DFT results

A Ga atom (bonded to 4 O; 3.45 Å from the defect) at an O vacancy holding two H (charge +2; as one H on metal and a hydroxyl; the missing O was bonded to 3 Ga; nearest metals Ga at 1.8 Å, Ga at 1.8 Å, Ga at 2.5 Å, Ga at 3.3 Å and Ga at 3.4 Å) in amorphous Ga-Zn-O with Ga:Zn = 5:1 was studied in LAK on r2SCAN geometries (remark: such values missed their lab check; a learned potential made the glass), where its quadrupole interaction constant C_Q of the ⁷¹Ga nucleus equals -12.2 MHz.
A Ga atom (bonded to 4 O at 1.81 to 1.86 Å) in amorphous In-Ga-Zn oxide (In:Ga:Zn = 1:3:6) (defect-free, quenched sample 7) was studied in LAK on r2SCAN geometries (remark: such values missed their lab check; a learned potential made the glass), where its quadrupole interaction constant C_Q of the ⁷¹Ga nucleus equals -12.9 MHz.
A Ga atom (bonded to 4 O at 1.80 to 1.85 Å) in amorphous In-Ga-O with In:Ga = 1:1 (melt-quench model no. 6, without defects) was studied in LAK on r2SCAN geometries (remark: such values missed their lab check; a learned potential made the glass; the sign means little, as η is near 1), where its quadrupole interaction constant C_Q of the ⁷¹Ga nucleus equals 10.2 MHz.
Within LAK on r2SCAN geometries, a Ga atom (bonded to 4 O at 1.79 to 1.87 Å) in amorphous Ga-Zn-O with Ga:Zn = 2:1 (melt-quench model no. 5, without defects) (remark: such values missed their lab check; a learned potential made the glass) is found to have a quadrupole interaction constant C_Q of the ⁷¹Ga nucleus of -20.0 MHz.
Within HSE06 on r2SCAN geometries, a Ga atom (bonded to 4 O; 2.97 Å from the defect) at an O vacancy (charge 0; the missing O was bonded to 1 Ga and 3 Zn; nearest metals Zn at 1.6 Å, Ga at 1.6 Å, Zn at 1.8 Å, Ga at 3.0 Å and Zn at 3.0 Å) in amorphous Ga-Zn-O with Ga:Zn = 1:1 (remark: such values missed their lab check; a learned potential made the glass) is found to have a quadrupole interaction constant C_Q of the ⁷¹Ga nucleus of 21.2 MHz.
A Ga atom (bonded to 4 O; 3.34 Å from the defect) at two interstitial H from a split H2 (charge 0; as one H on metal and a hydroxyl; the metals nearest to either H are Zn at 1.7 Å, Zn at 1.7 Å, Zn at 2.3 Å, Ga at 2.4 Å and Ga at 2.6 Å) in amorphous InGaZnO4 of low density (5.53 g/cm³) was studied in LAK on r2SCAN geometries (remark: such values missed their lab check; a learned potential made the glass), where its quadrupole interaction constant C_Q of the ⁷¹Ga nucleus equals 16.7 MHz.
A Ga atom (neighbours O at 1.84, 1.87 and 1.87 Å; H at 1.54 Å; nearest metal Ga at 3.13 Å; 1.54 Å from the defect) at an O vacancy holding two H (charge 0; as two H on metals; the missing O was bonded to 1 In and 2 Ga; nearest metals Ga at 2.0 Å, In at 2.0 Å, Ga at 2.4 Å, Ga at 3.0 Å and Ga at 3.2 Å) in amorphous In-Ga-O with In:Ga = 1:5 was studied in LAK on r2SCAN geometries (remark: such values missed their lab check; a learned potential made the glass), where its quadrupole interaction constant C_Q of the ⁷¹Ga nucleus equals -24.3 MHz and its asymmetry parameter of the nuclear quadrupole interaction equals 0.49.
Within r2SCAN, a Ga atom (bonded to 4 O; to 5 O without the defect; 3.06 Å from the defect) at interstitial H (charge -1; as a hydroxyl; nearest metals Ga at 2.3 Å, Zn at 2.5 Å, In at 2.6 Å, Ga at 3.1 Å and In at 3.1 Å) in amorphous In-Ga-Zn oxide (In:Ga:Zn = 2:3:1) (remark: such values missed their lab check; a learned potential made the glass; metals trap two of the electrons, and in HSE06 such forms are almost never as stable as charge +1; includes a lasting rearrangement of the glass; the sign means little, as η is near 1) is found to have a quadrupole interaction constant C_Q of the ⁷¹Ga nucleus of 9.2 MHz and an asymmetry parameter of the nuclear quadrupole interaction of 0.97.
Within HSE06 on r2SCAN geometries, a Ga atom (bonded to 5 O; to 4 O without the defect; 3.53 Å from the defect) at interstitial H (charge -1; as H on metal; nearest metals Ga at 1.5 Å, Ga at 2.4 Å, Ga at 3.1 Å, Ga at 3.2 Å and Ga at 3.3 Å) in non-crystalline Ga₂O₃ (remark: such values missed their lab check; a learned potential made the glass; usually not the lowest form at this charge) is found to have a quadrupole interaction constant C_Q of the ⁷¹Ga nucleus of -15.0 MHz.
A Ga atom (bonded to 4 O; 2.41 Å from the defect) at interstitial H (charge -1; as a hydroxyl; nearest metals Ga at 2.3 Å, Ga at 2.4 Å, In at 2.5 Å, Ga at 2.6 Å and In at 2.9 Å) in amorphous In-Ga-Zn oxide (In:Ga:Zn = 1:2:1) was studied in HSE06 on r2SCAN geometries (remark: such values missed their lab check; a learned potential made the glass; metals trap two of the electrons, and in HSE06 such forms are almost never as stable as charge +1; includes a lasting rearrangement of the glass), where its quadrupole interaction constant C_Q of the ⁷¹Ga nucleus equals -16.5 MHz.
Within LAK on r2SCAN geometries, a Ga atom (bonded to 5 O at 1.82 to 2.12 Å) in amorphous In-Ga oxide (In:Ga = 3:1) (defect-free, quenched sample 7) (remark: such values missed their lab check; a learned potential made the glass) is found to have a quadrupole interaction constant C_Q of the ⁷¹Ga nucleus of 21.6 MHz.
A Ga atom (bonded to 4 O; 2.85 Å from the defect) at interstitial H (charge +1; as a hydroxyl; nearest metals Zn at 2.4 Å, Zn at 2.5 Å, In at 2.6 Å, Ga at 2.6 Å and Ga at 2.8 Å) in amorphous oxide with a metal composition of In:Ga:Zn = 4:1:1 was studied in HSE06 on r2SCAN geometries (remark: such values missed their lab check; a learned potential made the glass; the sign means little, as η is near 1), where its quadrupole interaction constant C_Q of the ⁷¹Ga nucleus equals 11.7 MHz.
Within HSE06 on r2SCAN geometries, a Ga atom (bonded to 4 O; 3.78 Å from the defect) at interstitial H (charge -1; as H on metal; nearest metals In at 1.9 Å, Ga at 1.9 Å, Zn at 2.0 Å, Ga at 3.1 Å and Ga at 3.3 Å) in amorphous oxide with a metal composition of In:Ga:Zn = 1:3:2 (remark: such values missed their lab check; a learned potential made the glass; usually not the lowest form at this charge) is found to have a quadrupole interaction constant C_Q of the ⁷¹Ga nucleus of -23.6 MHz.
A Ga atom (bonded to 4 O and 1 H; to 4 O without the defect; 1.71 Å from the defect) at an O vacancy holding one H (charge +1; as H on metal; the missing O was bonded to 3 Ga; nearest metals Ga at 1.7 Å, Ga at 1.9 Å, Ga at 2.4 Å, Ga at 3.6 Å and Ga at 3.8 Å) in amorphous In-Ga-Zn oxide (In:Ga:Zn = 1:4:1) was studied in HSE06 on r2SCAN geometries (remark: such values missed their lab check; a learned potential made the glass), where its quadrupole interaction constant C_Q of the ⁷¹Ga nucleus equals -31.3 MHz.
Within HSE06 on r2SCAN geometries, a Ga atom (neighbours O at 1.95, 1.98, 1.99, 1.99 and 2.01 Å; H at 1.75 Å; nearest metal In at 2.97 Å; 1.75 Å from the defect) at an O vacancy holding one H (charge -1; as H on metal; the missing O was bonded to 2 In and 1 Ga; nearest metals Ga at 1.5 Å, In at 2.0 Å, In at 2.6 Å, In at 3.2 Å and Ga at 3.2 Å) in amorphous In-Ga-O with In:Ga = 2:1 (remark: such values missed their lab check; a learned potential made the glass; it may ionize in a larger cell; metals trap two of the electrons, and in HSE06 such forms are almost never as stable as charge +1) is found to have a quadrupole interaction constant C_Q of the ⁷¹Ga nucleus of 8.0 MHz and an asymmetry parameter of the nuclear quadrupole interaction of 0.56.
Within LAK on r2SCAN geometries, a Ga atom (bonded to 4 O; to 5 O without the defect; 2.34 Å from the defect) at an O vacancy holding one H (charge -1; as H on metal; the missing O was bonded to 2 In and 2 Ga; nearest metals In at 1.8 Å, Ga at 2.0 Å, In at 2.1 Å, Ga at 2.5 Å and Ga at 3.7 Å) in amorphous In-Ga-O with In:Ga = 1:2 (remark: such values missed their lab check; a learned potential made the glass; metals trap two of the electrons, and in HSE06 such forms are almost never as stable as charge +1) is found to have a quadrupole interaction constant C_Q of the ⁷¹Ga nucleus of 21.8 MHz.
Within LAK on r2SCAN geometries, a Ga atom (bonded to 4 O; 3.34 Å from the defect) (the lower in coupling of 2 such) at an O vacancy (charge +2; the missing O was bonded to 2 In and 1 Ga; nearest metals In at 2.3 Å, In at 2.3 Å, Ga at 3.2 Å, Ga at 3.3 Å and Ga at 3.3 Å) in amorphous oxide with a metal composition of In:Ga:Zn = 1:1:2 (remark: such values missed their lab check; a learned potential made the glass; includes a lasting rearrangement of the glass) is found to have a quadrupole interaction constant C_Q of the ⁷¹Ga nucleus of 12.9 MHz.
Within LAK on r2SCAN geometries, a Ga atom (with a share of the trapped electrons; neighbours O at 1.86, 1.87 and 1.99 Å; nearest metal Zn at 2.44 Å; 2.39 Å from the defect) at interstitial H (charge -1; as a hydroxyl; nearest metals Ga at 2.4 Å, Zn at 2.5 Å, Zn at 2.5 Å, Zn at 2.7 Å and Zn at 2.7 Å) in amorphous Ga-Zn-O with Ga:Zn = 1:2 (remark: such values missed their lab check; a learned potential made the glass; metals trap two of the electrons, and in HSE06 such forms are almost never as stable as charge +1; includes a lasting rearrangement of the glass) is found to have a quadrupole interaction constant C_Q of the ⁷¹Ga nucleus of -27.6 MHz and an asymmetry parameter of the nuclear quadrupole interaction of 0.66.
A Ga atom (with a share of the trapped electrons; neighbours O at 1.83, 1.88 and 1.95 Å; nearest metal In at 2.63 Å; 2.48 Å from the defect) at an O vacancy (charge 0; the missing O was bonded to 1 In, 1 Ga and 1 Zn; nearest metals Zn at 2.1 Å, In at 2.3 Å, Ga at 2.5 Å, Ga at 2.6 Å and Zn at 3.2 Å) in amorphous In-Ga-Zn oxide (In:Ga:Zn = 3:2:1) was studied in LAK on r2SCAN geometries (remark: such values missed their lab check; a learned potential made the glass; the sign means little, as η is near 1), where its quadrupole interaction constant C_Q of the ⁷¹Ga nucleus equals 14.7 MHz and its asymmetry parameter of the nuclear quadrupole interaction equals 0.94.
A Ga atom (bonded to 5 O; 3.64 Å from the defect) at interstitial H (charge -1; as H on metal; nearest metals Zn at 1.6 Å, In at 1.9 Å, Ga at 3.4 Å, Zn at 3.5 Å and Zn at 3.5 Å) in amorphous oxide with a metal composition of In:Ga:Zn = 2:1:2 was studied in r2SCAN (remark: such values missed their lab check; a learned potential made the glass; usually not the lowest form at this charge), where its quadrupole interaction constant C_Q of the ⁷¹Ga nucleus equals -23.4 MHz and its asymmetry parameter of the nuclear quadrupole interaction equals 0.73.
Within r2SCAN, a Ga atom (bonded to 5 O; 3.73 Å from the defect) at interstitial H (charge +1; as a hydroxyl; nearest metals Zn at 2.4 Å, In at 2.5 Å, Zn at 2.7 Å, In at 2.8 Å and Ga at 2.8 Å) in amorphous In-Ga-Zn oxide (In:Ga:Zn = 3:1:2) (remark: such values missed their lab check; a learned potential made the glass) is found to have a quadrupole interaction constant C_Q of the ⁷¹Ga nucleus of -5.5 MHz and an asymmetry parameter of the nuclear quadrupole interaction of 0.65.
A Ga atom (bonded to 4 O; 3.80 Å from the defect) at an O vacancy holding one H (charge +1; as H on metal; the missing O was bonded to 1 Ga and 2 Zn; nearest metals Zn at 1.7 Å, Zn at 1.8 Å, Ga at 2.9 Å, Zn at 3.0 Å and Zn at 3.5 Å) in amorphous Ga-Zn-O with Ga:Zn = 1:5 was studied in r2SCAN (remark: such values missed their lab check; a learned potential made the glass), where its quadrupole interaction constant C_Q of the ⁷¹Ga nucleus equals 22.5 MHz and its asymmetry parameter of the nuclear quadrupole interaction equals 0.61.